the surface reaction CHCCHCHCC_ads → CCCHCHCC_ads + H_ads on single-crystal Rh(100) was studied in rev-vdW-DF2, where its C-H distance in the transition state (breaking bond) equals 1.56 Å, its magnitude of the transition state's imaginary frequency (rigid slab) equals 811 cm-1, its net Bader charge on the adsorbate in the transition state equals -0.93 e and its zero-point correction to the forward barrier equals -0.14 eV.
Within rev-vdW-DF2, the reaction Ir(EtCp)(cod)* → Ir(cyclo[C(CHCH3)CHCHCHCH])(cod)* + H* on Ir(211) precovered with 7.7 CO per nm² (1.82 nm² cell, cod: 1,5-cyclooctadiene) is found to have a C-H distance in the transition state (breaking bond) of 1.68 Å, a magnitude of the transition state's imaginary frequency (rigid slab) of 392 cm-1, a net Bader charge on the adsorbate in the transition state of 0.56 e and a zero-point correction to the forward barrier of -0.17 eV.